DFT results

Crystal, Symmetry, Case, Functional, Remark, Result
Ba2LaTaO6, P21/c, H interstitial (H(i)), r2SCAN with HSE06 band edges, -, trap level Et − Ev (+/-) 3.83 eV; trap depth Ec − Et (+/-) 1.27 eV
(100)-oriented SnTa2O6 surface, C2/c, "top layer a half layer of Sn, then O, from the bulk band edges", HSE06, -, ionization potential 5.52 eV
NaVO2F2, P21, substitutional Mo on the vanadium site (Mo(V)), HSE06, further charges may be stable, trap level Et − Ev (+/0) 2.67 eV; trap depth Ec − Et (+/0) 1.19 eV
CaSnF6, Fm-3m, F self-interstitial (F(i)), r2SCAN with HSE06 band edges, -, N_unpaired (q = 0) 1; N_unpaired (q = -1) 0.00
InAlSb (In content 48.9%), F-43m, substitutionally disordered alloy, r2SCAN+rVV10, -, average volume per atom 31.7 Å3/atom
(110)-oriented MgPd2Cu surface, Fm-3m, "top layer MgPd2Cu, then MgPd2Cu", r2SCAN, -, work function Φ 4.25 eV
zirconium(IV) oxide (ZrO2), Pca21, "substitutional Zn on the Zr site (Zn(Zr)), optimal growth conditions for forming the defect", r2SCAN with HSE06 band edges, further charges may be stable, defect formation enthalpy with the Fermi energy at midgap 0.57 eV
(10-10)-oriented gamma-Ba4Ta2O9 surface, P63/m, "top layer 2 Ba (out of Ba2Ta2), then 2 O, O, O, 2 Ta (out of Ba2Ta2) and 2 O, from the bulk band edges", HSE06, -, ionization potential 4.82 eV
zinc-blende ZnTe, -, W interstitial (W(i)), r2SCAN+rVV10 with HSE06 band edges, -, PL band width W(300 K) for hole capture by the 0 state 0.25 eV
BaLa2CoS5, I4/mcm, "(001) surface, ending in half a plane of S over BaCo, from the bulk band edges", HSE06, -, electron affinity χ 4.38 eV
(010)-oriented Ca2ZrS4 surface, Pbam, "top layer S, then Ca, from the bulk band edges", r2SCAN, -, ionization potential 5.06 eV
(001)-oriented D022 Mn3Ge surface, -, "top layer 2 Mn, then MnGe", r2SCAN, -, work function Φ 4.37 eV
CaO2, Pna21, "(210) surface, ending in O over Ca", r2SCAN, -, surface energy γ 0.78 J/m2
alpha-aluminum(III) oxide, -, C-Si pair (C(Al)–Si(Al)), r2SCAN, C_Al–Si_Al(-3) has rearranged away from the named sites; the host may rearrange around C_Al–Si_Al(-3); C_Al–Si_Al(-4) can rearrange into a lower defect; C_Al–Si_Al(-4) has rearranged away from the named sites; the host may rearrange around C_Al–Si_Al(-4); C_Al–Si_Al(-4) may not be converged, trap level Et − Ev (3-/4-) 6.34 eV
Ti2Ru3As2, R3m, "Ru vacancy, site 3a at 0 0 0.87, in the growth that favours it most", r2SCAN with HSE06 band edges, further charges may be stable, defect formation energy at the valence band maximum (q = -2) 0.62 eV
enargite-type copper(I) tetrathiophosphate, -, "S self-interstitial (S(i)), optimal growth conditions for forming the defect", r2SCAN with HSE06 band edges, further charges may be stable, defect formation enthalpy with the Fermi energy at midgap 2.60 eV
(100)-oriented CaWB3 surface, P21/m, "top layer Ca, then W", r2SCAN, -, work function Φ 2.64 eV
half-Heusler TiPtGe, F-43m, interstitial H, DD-RSH-CAM, -, trap level Et − Ev (+/-) 0.78 eV; trap depth Ec − Et (+/-) 0.62 eV
Sr4Cu2O7, P21/c, Cu self-interstitial (Cu(i)), r2SCAN with HSE06 band edges, further charges may be stable, trap level Et − Ev (3+/+) 0.22 eV; trap depth Ec − Et (3+/+) 1.95 eV
bixbyite diindium trioxide, -, Mg-Ti pair (Mg(In)–Ti(In)), PBE0, -, trap level Et − Ev (+/0) 0.82 eV
CuAl0.5Sc0.5O2, R-3m, random alloy, r2SCAN, -, average volume per atom 11.3 Å3/atom
SmScHgTl, F-43m, -, r2SCAN, 4f levels left out, N(EF) with SOC 0.57 per eV per atom
(20-1)-oriented Ba2MgB2S6 surface, C2/m, "top layer S, then B, from the bulk band edges", HSE06, -, ionization potential 6.82 eV
(11-20)-oriented GaZr2(PO4)3 surface, R-3c, "top layer 2 O, then a half layer of O, P, a half layer of O, 2 P, 2 O and 4 O, from the bulk band edges", r2SCAN, -, electron affinity χ 5.75 eV